Calculations on a shorted Hf0.5Zr0.5O2-based FeCAP (Pca21 phase, (111) orientation) with Pt(111) electrodes (6 cation planes thick, ordered alloy, fcc Pt strained to fit the film, abrupt single-domain model, polarization counted from cubic fluorite, with Si in place of all the outermost cations at its top interface, polarized away from the top interface) with HSE06 band edges on the r2SCAN+rVV10 line-up (remark: this method missed its lab check; an electrode reconstructed; rough, as the potential in the film isn't linear; the film became distorted at an interface) yield an electron barrier Φe at the interface with negative bound polarization charge of 3.96 eV, an electron barrier Φe at the interface with positive bound polarization charge of 2.89 eV, a hole barrier height for polarization directed away from the interface of 1.61 eV and a hole barrier height for polarization directed toward the interface of 2.68 eV.
Calculations on a shorted capacitor of wurtzite Ga0.67Sc0.33N (0001) between Zr-ended ZrB2(0001) electrodes (8 cation planes thick, ordered alloy with zigzag chains of the rarer cation, AlB2-type ZrB2 strained to fit the film, single domain) with PBEsol with a finer k-mesh on r2SCAN+rVV10 geometries (remark: the same calculation in HSE06 missed its lab check; an interface reacted; carriers spilled into the film in r2SCAN+rVV10, so barriers and fields reflect a pinned band edge, not the interface) yield an electron barrier Φe at the interface with negative bound polarization charge of -0.29 eV, an electron barrier Φe at the interface with positive bound polarization charge of 1.31 eV, a hole barrier height for polarization directed away from the interface of 3.33 eV and a hole barrier height for polarization directed toward the interface of 1.73 eV.
Calculations on a polar Pca2_1 Hf0.5Zr0.5O2(001) slab between the (110) faces of two molybdenum electrodes shorted together (N = 8 cation planes, ordered solid solution, bcc Mo coherently strained to the film, abrupt single-domain slab, P measured from cubic Fm-3m fluorite, one monolayer of Ru in place of the top electrode's first plane, polarized away from the top interface) with HSE06 band edges on the r2SCAN+rVV10 line-up (remark: this method missed its lab check) yield an electron barrier Φe at the interface with negative bound polarization charge of 2.30 eV, an electron barrier Φe at the interface with positive bound polarization charge of 1.91 eV, a hole barrier height for polarization directed away from the interface of 3.45 eV and a hole barrier height for polarization directed toward the interface of 3.84 eV.
Calculations on a polar Pca2_1 ZrO2(001) slab between the (110) faces of two molybdenum electrodes shorted together (8 cation planes thick, bcc Mo strained to fit the film, abrupt single-domain model, polarization counted from cubic fluorite, with 1/2 O added and 1/2 H added for each outermost cation at its top interface, polarized away from the top interface) with HSE06 band edges on the r2SCAN+rVV10 line-up (remark: this method missed its lab check) yield an electron barrier Φe at the interface with negative bound polarization charge of 1.66 eV, an electron barrier Φe at the interface with positive bound polarization charge of 1.79 eV, a hole barrier height for polarization directed away from the interface of 3.88 eV and a hole barrier height for polarization directed toward the interface of 3.75 eV.
Calculations on a ferroelectric Pca2_1 Hf0.5Zr0.5O2(001) film sandwiched between Ta-terminated TaN(111) electrodes under short-circuit conditions (8 cation planes thick, ordered alloy, rock-salt TaN strained to fit the film, abrupt single-domain model, polarization counted from cubic fluorite, with 1/2 O added and 1/2 H added for each outermost cation at its top interface, polarized toward the top interface) with TASK on r2SCAN+rVV10 geometries (remark: the same calculation in HSE06 missed its lab check; an electrode reconstructed) yield an electron barrier Φe at the interface with negative bound polarization charge of 1.26 eV, an electron barrier Φe at the interface with positive bound polarization charge of 1.62 eV, a hole barrier height for polarization directed away from the interface of 4.08 eV and a hole barrier height for polarization directed toward the interface of 3.72 eV.
With r2SCAN+rVV10, we obtain for a polar Pca2_1 ZrO2(001) slab between the (110) faces of two tungsten electrodes shorted together (8 cation planes thick, bcc W strained to fit the film, abrupt single-domain model, polarization counted from cubic fluorite, with 1/2 O removed and 1/2 F added for each outermost cation at its top interface, polarized away from the top interface) (remark: the same calculation in HSE06 missed its lab check) an electron barrier Φe at the interface with negative bound polarization charge of 1.41 eV, an electron barrier Φe at the interface with positive bound polarization charge of 1.91 eV, a hole barrier height for polarization directed away from the interface of 3.01 eV and a hole barrier height for polarization directed toward the interface of 2.50 eV.
Calculations on the short-circuited VN(111)/wz-ZnO(0001)/VN(111) heterostructure with each electrode terminated by its N plane (film: 8 cation layers, single domain, electrodes: cubic (B1) VN strained to film, interfaces: abrupt) with LDA on r2SCAN+rVV10 geometries (remark: the same calculation in HSE06 missed its lab check; an electrode reconstructed; a band edge is near the Fermi level in r2SCAN+rVV10, so carriers may spill into the film) yield an electron barrier Φe at the interface with negative bound polarization charge of 0.70 eV, an electron barrier Φe at the interface with positive bound polarization charge of 0.00 eV, a hole barrier height for polarization directed away from the interface of 0.06 eV and a hole barrier height for polarization directed toward the interface of 0.76 eV.
With HSE06 band edges on the r2SCAN+rVV10 line-up, we obtain for the Al(001)/P4mm-PbTiO3(001)/Al(001) junction in short circuit (thickness 16 cation planes, TiO2 at the lower interface and PbO at the upper, fcc Al at the film's in-plane lattice constant, abrupt interfaces, one domain, P↑ pointing at the top interface) (remark: this method missed its lab check; carriers spilled into the film in r2SCAN+rVV10, so barriers and fields reflect a pinned band edge, not the interface) an electron barrier Φe at the interface with negative bound polarization charge of 0.28 eV, an electron barrier Φe at the interface with positive bound polarization charge of 0.81 eV, a hole barrier height for polarization directed away from the interface of 2.68 eV and a hole barrier height for polarization directed toward the interface of 2.15 eV.
Calculations on the short-circuited TiN(111)/wz-Al0.67Sc0.33N(0001)/TiN(111) heterostructure with each electrode terminated by its Ti plane (8 cation planes thick, ordered alloy with zigzag chains of the rarer cation, rock-salt TiN strained to fit the film, abrupt single-domain model, with 1/3 N removed and 1/3 O added for each outermost cation at its top interface, polarized toward the top interface) with PBEsol on r2SCAN+rVV10 geometries (remark: the same calculation in HSE06 missed its lab check; the electrode is strained by up to 5.6%) yield an electron barrier Φe at the interface with negative bound polarization charge of 0.48 eV, an electron barrier Φe at the interface with positive bound polarization charge of 0.64 eV, a hole barrier height for polarization directed away from the interface of 2.34 eV and a hole barrier height for polarization directed toward the interface of 2.18 eV.
Calculations on a ferroelectric Pca2_1 Hf0.5Zr0.5O2(001) film sandwiched between B-terminated TiB2(0001) electrodes under short-circuit conditions (8-cation-plane slab with ordered cations, TiB2 in the AlB2 structure epitaxially strained to the slab, atomically abrupt contacts, no domain walls, zero of polarization at cubic fluorite) with r2SCAN+rVV10 (remark: the same calculation in HSE06 missed its lab check) yield an electron barrier Φe at the interface with positive bound polarization charge of 3.01 eV and a hole barrier height for polarization directed toward the interface of 1.66 eV.
Calculations on a polar Pca2_1 Hf0.5Zr0.5O2(001) slab between the (110) faces of two tungsten electrodes shorted together (8 cation planes, ordered alloy, bcc W strained to fit the film, single-domain abrupt model, P vs cubic fluorite, top-interface electrode layer of Ta instead of W, P↑ toward the top) with PBEsol with a finer k-mesh on r2SCAN+rVV10 geometries (remark: the same calculation in HSE06 missed its lab check) yield an electron barrier Φe at the interface with negative bound polarization charge of 1.28 eV, an electron barrier Φe at the interface with positive bound polarization charge of 1.21 eV, a hole barrier height for polarization directed away from the interface of 2.76 eV and a hole barrier height for polarization directed toward the interface of 2.83 eV.
With TASK on r2SCAN+rVV10 geometries, we obtain for the Pt(001)/P4mm-KNbO3(001)/Pt(001) junction in short circuit (thickness 16 cation planes, NbO2 at the lower interface and KO at the upper, fcc Pt at the film's in-plane lattice constant, abrupt interfaces, one domain, P↑ pointing at the top interface) (remark: the same calculation in HSE06 missed its lab check; a band edge is near the Fermi level in r2SCAN+rVV10, so carriers may spill into the film) an electron barrier Φe at the interface with negative bound polarization charge of 0.20 eV, an electron barrier Φe at the interface with positive bound polarization charge of 0.22 eV, a hole barrier height for polarization directed away from the interface of 2.24 eV and a hole barrier height for polarization directed toward the interface of 2.23 eV.
Calculations on a shorted HfO2-based FeCAP (Pca21 phase, (111) orientation) with V(111) electrodes (6-cation-layer film, bcc-V strained to the film lattice, abrupt monodomain model, polarization referenced to the cubic fluorite phase) with RPBE on r2SCAN+rVV10 geometries (remark: the same calculation in HSE06 missed its lab check; an electrode reconstructed) yield an electron barrier Φe at the interface with negative bound polarization charge of 1.18 eV, an electron barrier Φe at the interface with positive bound polarization charge of 1.34 eV, a hole barrier height for polarization directed away from the interface of 3.36 eV and a hole barrier height for polarization directed toward the interface of 3.20 eV.
Calculations on a ferroelectric Pca2_1 Hf0.5Zr0.5O2(001) film sandwiched between Ti-terminated TiN(111) electrodes under short-circuit conditions (ordered-alloy film 8 cation planes thick, rock-salt TiN strained to match it, abrupt single-domain model, polarization from the cubic fluorite reference, top interface with Nb taking the metal sites of the electrode's first plane, P pointing away from the top interface) with LDA on r2SCAN+rVV10 geometries (remark: the same calculation in HSE06 missed its lab check; the film became distorted at an interface) yield an electron barrier Φe at the interface with negative bound polarization charge of 0.80 eV, an electron barrier Φe at the interface with positive bound polarization charge of 0.31 eV, a hole barrier height for polarization directed away from the interface of 3.15 eV and a hole barrier height for polarization directed toward the interface of 3.64 eV.
With RPBE on r2SCAN+rVV10 geometries, we obtain for a ferroelectric Pca2_1 HfO2(001) film sandwiched between Ti-terminated TiN(111) electrodes under short-circuit conditions (8 cation planes thick, rock-salt TiN strained to fit the film, abrupt single-domain model, polarization counted from cubic fluorite, with 1 O added for each outermost cation at its top interface, polarized away from the top interface) (remark: the same calculation in HSE06 missed its lab check) an electron barrier Φe at the interface with negative bound polarization charge of 1.44 eV, an electron barrier Φe at the interface with positive bound polarization charge of 1.22 eV, a hole barrier height for polarization directed away from the interface of 3.11 eV and a hole barrier height for polarization directed toward the interface of 3.33 eV.
Calculations on a wurtzite Al0.67Sc0.33N(0001) film sandwiched between two Pt(111) electrodes under short-circuit boundary conditions (t = 8 cation planes, chain-ordered alloy with zigzag chains of the less abundant cation, fcc Pt lattice-matched to the film by strain, abrupt single-domain model, 1 ML Nb replacing the outermost electrode plane at the top interface, P away from the top interface) with HSE06 band edges on the r2SCAN+rVV10 line-up (remark: this method missed its lab check; an electrode reconstructed) yield an electron barrier Φe at the interface with negative bound polarization charge of 1.17 eV, an electron barrier Φe at the interface with positive bound polarization charge of 2.61 eV, a hole barrier height for polarization directed away from the interface of 3.15 eV and a hole barrier height for polarization directed toward the interface of 1.70 eV.
With PBEsol in Quantum ESPRESSO on r2SCAN+rVV10 geometries, we obtain for a shorted capacitor of wurtzite Al0.67Sc0.33N (0001) between V-ended VN(111) electrodes (8 cation planes thick, ordered alloy with zigzag chains of the rarer cation, rock-salt VN strained to fit the film, abrupt single-domain model) (remark: the same calculation in HSE06 missed its lab check; an electrode reconstructed) an electron barrier Φe at the interface with negative bound polarization charge of 0.59 eV, an electron barrier Φe at the interface with positive bound polarization charge of 1.29 eV, a hole barrier height for polarization directed away from the interface of 2.26 eV and a hole barrier height for polarization directed toward the interface of 1.56 eV.
Calculations on a shorted capacitor of polar (Pca21) Hf0.5Zr0.5O2 (001) between Rh(001) electrodes (8 cation planes thick, ordered alloy, fcc Rh strained to fit the film, abrupt single-domain model, polarization counted from cubic fluorite) with RPBE on r2SCAN+rVV10 geometries (remark: the same calculation in HSE06 missed its lab check; the electrode is strained by up to 6.2%; an electrode reconstructed) yield an electron barrier Φe at the interface with negative bound polarization charge of 1.92 eV, an electron barrier Φe at the interface with positive bound polarization charge of 2.57 eV, a hole barrier height for polarization directed away from the interface of 2.23 eV and a hole barrier height for polarization directed toward the interface of 1.58 eV.
With LDA on r2SCAN+rVV10 geometries, we obtain for a wurtzite Al0.67Sc0.33N(0001) film sandwiched between two W(110) electrodes under short-circuit boundary conditions (8 cation planes thick, ordered alloy with zigzag chains of the rarer cation, bcc W strained to fit the film, abrupt single-domain model, with 1 N added for each outermost cation at its top interface, polarized toward the top interface) (remark: the same calculation in HSE06 missed its lab check) an electron barrier Φe at the interface with negative bound polarization charge of 0.76 eV, an electron barrier Φe at the interface with positive bound polarization charge of 1.60 eV, a hole barrier height for polarization directed away from the interface of 2.10 eV and a hole barrier height for polarization directed toward the interface of 1.25 eV.
Calculations on a shorted capacitor of polar (Pca21) Hf0.5Zr0.5O2 (001) between O-ended IrO2(100) electrodes (8 cation planes thick, ordered alloy, rutile IrO2 strained to fit the film, abrupt single-domain model, polarization counted from cubic fluorite, with 1/2 O removed and 1/2 F added for each outermost cation at its top interface, polarized away from the top interface) with spin-polarized r2SCAN+rVV10 on geometries relaxed without spin (remark: the same calculation in HSE06 missed its lab check) yield an electron barrier Φe at the interface with negative bound polarization charge of 2.83 eV, an electron barrier Φe at the interface with positive bound polarization charge of 1.57 eV, a hole barrier height for polarization directed away from the interface of 1.75 eV and a hole barrier height for polarization directed toward the interface of 3.01 eV.
With RPBE on r2SCAN+rVV10 geometries, we obtain for a wurtzite Zn0.67Mg0.33O(0001) film sandwiched between two W(110) electrodes under short-circuit boundary conditions (film of 8 cation monolayers, minority cations ordered in zigzag chains, bcc W strained in-plane to the film, single-domain) (remark: the same calculation in HSE06 missed its lab check; the electrode is strained by up to 5.7%; an interface reacted; carriers spilled into the film in r2SCAN+rVV10, so barriers and fields reflect a pinned band edge, not the interface) an electron barrier Φe at the interface with negative bound polarization charge of -0.71 eV, an electron barrier Φe at the interface with positive bound polarization charge of -0.07 eV, a hole barrier height for polarization directed away from the interface of 2.53 eV and a hole barrier height for polarization directed toward the interface of 1.89 eV.
With PBEsol on r2SCAN+rVV10 geometries, we obtain for the Al(111)/Al0.67Sc0.33N(0001)/W(110) capacitor, listed top to bottom, with wurtzite Al0.67Sc0.33N, short-circuited (8 cation planes thick, ordered alloy with zigzag chains of the rarer cation, bcc W and fcc Al strained to fit the film, abrupt single-domain model, polarized away from the top interface) (remark: the same calculation in HSE06 missed its lab check; an electrode reconstructed) an electron barrier Φe at the interface with negative bound polarization charge of 0.77 eV, an electron barrier Φe at the interface with positive bound polarization charge of 1.23 eV, a hole barrier height for polarization directed away from the interface of 2.16 eV and a hole barrier height for polarization directed toward the interface of 1.70 eV.
Calculations on a polar Pca2_1 Hf0.5Zr0.5O2(111) slab between the (0001) faces of two ruthenium electrodes shorted together (6 cation planes thick, ordered alloy, hcp Ru strained to fit the film, abrupt single-domain model, polarization counted from cubic fluorite, with V in place of all the outermost cations and 1/2 O added for each outermost cation at its top interface, polarized away from the top interface) with RPBE on r2SCAN+rVV10 geometries (remark: the same calculation in HSE06 missed its lab check; sensitive to spin) yield an electron barrier Φe at the interface with negative bound polarization charge of 1.87 eV, an electron barrier Φe at the interface with positive bound polarization charge of 1.86 eV, a hole barrier height for polarization directed away from the interface of 2.21 eV and a hole barrier height for polarization directed toward the interface of 2.22 eV.
With self-consistent HSE06 on r2SCAN+rVV10 geometries, we obtain for a shorted capacitor of tetragonal (P4mm) BaTiO3 (001) between NiO2-ended LaNiO3(001) electrodes (17 cation planes thick, ending in BaO, cubic perovskite LaNiO3 strained to fit the film, abrupt single-domain model) (remark: the same calculation in HSE06 missed its lab check; sensitive to spin; a band edge is near the Fermi level in r2SCAN+rVV10, so carriers may spill into the film; a hybrid is unreliable in the metal) an electron barrier Φe at the interface with negative bound polarization charge of 2.70 eV, an electron barrier Φe at the interface with positive bound polarization charge of 1.58 eV, a hole barrier height for polarization directed away from the interface of 0.61 eV and a hole barrier height for polarization directed toward the interface of 1.73 eV.